Q: What does HSE06+SOC give for CB electrons in ZnGaAlTeSe3 (space group P1)?
A: The maximum PF/τ at 300 K with a Seebeck coefficient of at least 100 μV/K in magnitude is 4.7 ×10¹⁰ W/(m K² s) and the maximum PF/τ at 600 K with a Seebeck coefficient of at least 100 μV/K in magnitude is 23 ×10¹⁰ W/(m K² s).

Task: estimate the r2SCAN+SOC result for holes in K3Cu3P2 (space group R-3m) (remark: The undoped crystal's own electrons and holes change the coefficient by 10 μV/K or more up to 10¹⁸ per cm³ at 900 K, and the second set's often at heavier doping and lower temperature too. Those values hang on the gap, and on giving electrons and holes the same relaxation time. r2SCAN usually makes a gap too narrow. HSE06 gives these bands a gap of 2.08 eV).
Answer: thermopower at 600 K for a doping level of 1e+18 cm⁻³ 740 μV/K, thermopower at 600 K for a doping level of 1e+19 cm⁻³ 542 μV/K, thermopower at 600 K for a doping level of 1e+20 cm⁻³ 346 μV/K and thermopower at 600 K for a doping level of 1e+21 cm⁻³ 168 μV/K

Q: What does r2SCAN+rVV10 and r2SCAN give for Cu2WS4 (space group P-42m)?
A: The average LO phonon energy is 46 meV.

Q: What does r2SCAN give for InAsO3 (space group R3m)?
A: The position of the strongest infrared absorption band is 610 cm-1, the highest infrared intensity among the vibrational modes is 1602 km/mol, the total IR intensity is 2922 km/mol and the wavenumber of the highest-lying longitudinal polar phonon is 759 cm-1.